First-principles data

crystal & symmetry & case & functional & remark & result \\
\hline
bare Si(100) in the p(2×2) buckled-dimer reconstruction & - & Si atom (in SiH3; bonded to 3 H, and to Si of the surface) of reacted SiH4 (split into SiH3 (on Si) and H (on Si)), 0.85 nm⁻² coverage & r²SCAN on r²SCAN+rVV10 geometries & other products may be lower & Si Bader charge (ground state) 2.00 e; Q$_{Bader}$ of Si (final state, incl. core-hole charge) 0.84 e; increase in the adsorbate's Bader electron population with the core hole (an overestimate of the charge transfer) 0.93 \\
α-quartz SiO2 & P3221 & As on Si's site next to F on O's site, charge 0 & r²SCAN & - & Si Bader charge averaged over 2 atoms located 3.3 Å from the center of the defect 3.22 e; Bader charge of one O atom 3.5 Å from the defect center -1.61 e; Bader charge of one O atom 3.7 Å from the defect center -1.62 e; Bader charge of one O atom 3.8 Å from the defect center -1.61 e; Bader charge of one O atom 3.9 Å from the defect center -1.61 e; O Bader charge averaged over 2 atoms located 4.0 Å from the center of the defect -1.62 e \\
β-trisilicon tetranitride & - & defect pair of Ge replacing Si and C replacing N, charge -1, on the N site with 3 Si at 1.73 to 1.74 Å, atom: Si with 1 C at 1.73 Å and 3 N at 1.75 to 1.76 Å, 1.7 Å from the defect & r²SCAN & - & net Bader charge on Si in the ground state 3.05 e; defect-induced change in the Bader charge on silicon -0.06 e \\